DFT results

Calculations on a free-standing (112) nanofilm (thickness 1.13 nm) of niobium arsenide (I4_1md, No. 109) (non-symmetric slab, 10 layers of atoms, niobium-terminated upper face decorated with ordered oxygen adatoms at an areal density of 3.2 nm⁻²) with RPBE on rescaled r²SCAN geometries (remark: not checked against measurements) yield an oxygen adsorption energy ΔE_ads per adatom (referenced to ½ O2, negative if favorable, without zero-point correction) of -3.95 eV.